Simulation summary

| Formula | Case | Theory | Remark | Transition level below conduction band (0/-2) [eV] | Transition level above valence band (0/-2) [eV] |
|---|---|---|---|---|---|
| a-In-Ga-Zn-O (In:Ga:Zn = 2:1:2) containing an O_i defect | site forming a peroxide in charge state 0, one O bonded to Ga (2.05 Å) and In (2.24 Å), the other to Ga (1.91 Å) and In (2.21 Å) | DD-PBE0 | a learned potential made the glass; not checked against measurements, and a related check on crystals missed; one site in one model | 1.07 | 2.15 |